DFT results

When PdCuSn4 (P4/mmm) (+1.5% uniaxial strain along [001], other dimensions held) is calculated with hybrid DFT (HSE06), the calculated VBM–CBM gap is 0.00 eV.
When LaGaN2 (P3121) (-2.4% uniaxial strain along [0001]) is calculated with DD-r2SCANH, the calculated VBM–CBM gap is 4.12 eV.